DFT results

compound & symmetry & method & remark & result \\
\hline
B1 Ba3 O7 P1 & P6$_3$mc, no. 186 & r2SCAN & signs depend on the cell's orientation & piezoelectric stress coefficient e$_{15}$ 0.00 C m⁻²; piezoelectric stress coefficient e$_{31}$ -0.25 C m⁻²; piezoelectric stress coefficient e$_{33}$ -0.43 C m⁻² \\
LaAlMoO6 & P312 & r2SCAN & signs depend on the cell's orientation & piezoelectric stress coefficient e$_{14}$ -1.06 C m⁻²; piezoelectric stress coefficient e$_{22}$ 0.06 C m⁻² \\
LiCdBO3 & P-6 & r2SCAN & signs depend on the cell's orientation & piezoelectric stress coefficient e$_{11}$ 0.04 C m⁻²; piezoelectric stress coefficient e$_{22}$ -0.51 C m⁻² \\
Ir1 Ni2 O6 Zn1 & R3, no. 146 & r²SCAN+U and HSE06 & signs depend on the cell's orientation & piezoelectric stress coefficient e$_{11}$ -0.44 C m⁻²; piezoelectric stress coefficient e$_{14}$ -0.08 C m⁻²; piezoelectric stress coefficient e$_{15}$ -0.94 C m⁻²; piezoelectric stress coefficient e$_{22}$ -0.96 C m⁻²; piezoelectric stress coefficient e$_{31}$ -0.75 C m⁻²; piezoelectric stress coefficient e$_{33}$ -0.27 C m⁻² \\